Computed values

## electron-impact ion-pair formation from gas-phase CoOF giving CoO⁺ and F⁻
r²SCAN-D4//ωB97X-D3(BJ) results
remark: not checked against measurements
thermodynamic threshold energy at 0 K: 10.57 eV

## pair of neutral Nb and Tl atoms in vacuum, energetically most favorable electronic state identified
scalar-relativistic r²SCAN results
E(next) − E(lowest) for the electron configurations found at R = 1.4 Å: 0.35 eV
E(next) − E(lowest) for the electron configurations found at R = 1.5 Å: 0.43 eV
E(next) − E(lowest) for the electron configurations found at R = 1.6 Å: 0.50 eV
E(next) − E(lowest) for the electron configurations found at R = 1.8 Å: 0.20 eV
E(next) − E(lowest) for the electron configurations found at R = 2 Å: 0.39 eV
E(next) − E(lowest) for the electron configurations found at R = 2.2 Å: 0.59 eV

## an N vacancy near the interface of SiO2 on GaN(1-100), 6.2 Å into the GaN from interface 2, at a site bonded to 4 Ga, Fermi level at the VBM of GaN, against N2 molecules
HSE06 results
remark: one site in one model; not checked against measurements
ΔEf, charge state +3: 0.34 eV
ΔEf, charge state +2: 0.75 eV
ΔEf, charge state +1: 1.10 eV
ΔEf, charge state 0: 4.12 eV
ΔEf, charge state -1: 7.27 eV

## HfBr4 adsorbed on Si(100)-(2×1), with one Cl on each dimer atom, coverage 0.85 per nm², reacted: split into HfClBr3 (with Cl from the surface, unbound) and Br (on Si), 1 Br-Hf bond opened
r²SCAN+rVV10 results
remark: not checked against measurements; other products may be lower
reactive chemisorption energy, gas-phase reference (negative = exothermic): -0.43 eV

## freestanding HfO2 membrane with (010) faces and 6 cation layers, derived from the polar oIII polymorph (Pca2_1), peroxide-type oxygen adsorption on both sides, 2 O per side per 26 Å² cell, polar c-axis
LDA on r²SCAN+rVV10 geometries results
remark: not checked against measurements
surface formation energy (mean of both faces, relative to the crystal and free O2 at 0 K): 1.8 J/m^2
energy measured from the monoclinic (P21/c) bulk and a reservoir of free O2 at 0 K: 554.5 meV per cation
energy of the uncleaved crystal above the bulk monoclinic phase (space group P21/c): 48.6 meV per cation
adsorption energy per O atom as peroxide, relative to the bare film and O2 (negative if favorable): -0.233 eV
unsigned vacuum potential jump ΔV_vac between opposite faces: 1.13 eV

## lone molybdenum (Mo) atom on free-standing pristine graphene, lattice stretched 6% in both in-plane directions
HSE06+rVV10 on r²SCAN+rVV10 geometries results
remark: the same calculation in r2SCAN+rVV10 missed its lab check
binding energy at the global-minimum site with respect to the free atom, positive if bound: 0.93 eV
energy at the top of the pass-through barrier, relative to the atom far from the sheet: 2.47 eV

## amorphous WO3 with 4.1 OH/nm² (model of the native oxide on W), reaction pyridine → C5H4N* + H* (by C-H scission), supercell area of 1.46 nm²
optB88-vdW//r²SCAN+rVV10 results
remark: r2SCAN+rVV10 missed its lab check on barriers; a lower path may exist; one patch of a glass that a learned potential made
activation energy from the adsorbed state: 2.66 eV
apparent barrier (transition state vs. separated reactants): 1.39 eV

## reaction of In(CH3)3 with SiH4 to form In(SiH3)(CH3)2 and CH4 in the gas phase
transition-state theory with Eckart tunneling on PBE0-D3(BJ)//ωB97X-D3(BJ) results
remark: not checked against measurements
log10 k_HPL at 100 °C (k in cm³/molecule/s): -30.5
log10 k_HPL at 200 °C (k in cm³/molecule/s): -27.0
log10 k_HPL at 300 °C (k in cm³/molecule/s): -24.6
log10 k_HPL at 400 °C (k in cm³/molecule/s): -22.8

## clean W(110), reaction Hf(NMe2)4 → Hf(NMe2)3* + NMe2* (Hf(NMe2)4 = tetrakis(dimethylamido)hafnium) at a full inhibitor layer of HCOOH (bound by HCOOH → CHO2* + ½ H2; 7.4 per nm²), less one molecule per cell,, cell footprint 1.48 nm², gas pressure set to 10 Pa
transition-state theory on rev-vdW-DF2//r²SCAN+rVV10 results
remark: not checked against measurements; the inhibitors move aside, over an unknown barrier; the product can fall back, so it assumes a further step that takes 1 s; with estimated vibrations
log10 of the net rate per site in s⁻¹ at 150 °C, for this reaction in the absence of competing ones: -20.4
log10 of the net rate per site in s⁻¹ at 250 °C, for this reaction in the absence of competing ones: -20.2
log10 of the net rate per site in s⁻¹ at 350 °C, for this reaction in the absence of competing ones: -20.1

## rock-salt LuBi (space group Fm-3m)
r²SCAN + Boltzmann transport with electron-phonon scattering results
remark: this method missed its lab check on Hall coefficients for a constant mean free path; without dispersion, so weakly bound layers or chains may lie too far apart
ordinary RH (295 K, B → 0): 15.2 ×10⁻¹⁰ m³/C
phonon-limited Hall mobility μH at 295 K: 58 cm² V⁻¹ s⁻¹

## In-Ga-O in the amorphous phase (In:Ga at. ratio 1:5), In atom (bonded to 5 O; to 6 O without the defect; 2.03 Å from the defect) at an O vacancy (charge +2; the missing O was bonded to 1 In and 3 Ga; nearest metals In at 2.0 Å, Ga at 2.2 Å, Ga at 2.4 Å, Ga at 2.8 Å and Ga at 3.3 Å)
r²SCAN results
remark: not checked against measurements; a learned potential made the glass; includes a lasting rearrangement of the glass; without the cell's charged background, about 0.2 eV higher per unit of positive charge; with the core hole its sign may differ
initial-state In 1s core-level binding energy shift relative to the In average in the defect-free film: 0.66 eV
change in the atom's initial-state In 1s binding energy on introducing the defect: 0.46 eV

## a-Si3N4 slab terminated by NH2 (4.3 nm⁻²) and NH (4.3 nm⁻²), reaction [C2H3O2]* + Mo(MeCp)(CO)2(NO) → [C2H3O2]Mo(MeCp)(CO)(NO)* + CO (Mo(MeCp)(CO)2(NO) = dicarbonyl(methylcyclopentadienyl)(nitrosyl)molybdenum) at a full inhibitor layer of acetic acid (bound by AcOH + NH2* → C2H3O2* + NH3; 4.3 per nm²), less one molecule per cell,, cell footprint 1.16 nm², gas pressure set to 10 Pa
transition-state theory on ωB97M-V//r²SCAN+rVV10 results
remark: not checked against measurements; its edge-sharing tetrahedra may be unusually reactive; one patch of a glass that a learned potential made; the slab has a lower form; with estimated vibrations
Arrhenius Ea of the reaction from the adsorbed state at 250 °C: 1.58 eV
lg(k/s⁻¹) for the reaction starting from the adsorbed state, 250 °C: -2.3
log10(k_−1/s⁻¹) for the reverse step at 250 °C: 5.9
Ea,des of the gaseous product at 250 °C (Arrhenius): 0.20 eV
decadic logarithm of the rate constant for release of the gaseous product from the surface in s⁻¹ at 250 °C: 11.9
decadic logarithm of the reaction probability per incident molecule at 250 °C: -11.9